[PET-OMat-S (machine-learned potential)] Bi3AsS3 [P21/m, #11], neutral bismuth vacancy (next to 1 As and 6 S), 28-atom cell, from the pure elements: ΔEf = 3.56 eV
[SOGGA11-X] Cs2OsO2F4 [C2/m]: computed highest occupied to lowest unoccupied eigenvalue gap = 5.650 eV